Computed values

Formula	Symmetry	System	Method	Formation energy [eV]
hcp Cu	P63/mmc, No. 194	neutral copper interstitial, 36-atom cell, from the pure elements	ADP (force field)	3.7